Calculations on a zinc atom occupying a gallium lattice site (4-fold site) in Ga3Pt4Sr2Si (C222) (substitution level 1/9) with r²SCAN yield a DOS near EF (about ±0.4 eV) of 0.409 states/eV per atom.
Calculations on the (11-20) surface of Ba2Pt6SiAs (R-3m) (10.0 Å film) with PBEsol yield an E_surf of 0.99 J/m2.
With PBEsol, we obtain for a (10-10) film of Fe3Sn (about 9 Å thick, with Pb for the outermost Sn) a magnetization M of 1.67 μB/atom.
Calculations on the (100) surface of FePt3Ga (C2/c) (4.4 Å film) with PBEsol+DMFT yield a largest screened d-shell local moment in the paramagnetic phase of 3.019 Bohr magnetons and a largest instantaneous d-shell magnetic moment of 3.135 Bohr magnetons.
With r²SCAN, we obtain for an antimony atom occupying a phosphorus lattice site (next to 3 Mo and 3 Ta) in Mo2WTaP4 (P3m1) (substitution level 1/16) a unit-cell edge length a of 3.274 Å, a lattice parameter c of 12.99 Å, an average of the 6 shortest interatomic distances from the doping site of 2.647 Å and a lattice volume change on a per-atom basis of 2.148 %.
Calculations on a platinum atom occupying a rhodium lattice site in SnRhZr6 (Pm-3) (substitution level 1/4) with AM05 (remark: doubtful: it includes the strain energy of another functional's geometry) yield a substitution energy E_sub of -1.10 eV.
With HISS, we obtain for NiHf4Si (P4/mcc) a DOS near EF (about ±0.4 eV) of 0.660 states/eV per atom.
Calculations on the AlTa2Zr3C2(11-20) surface (P3m1) (7.9 Å thin film) with HSE06 yield a calculated E_gap of 0.00 eV.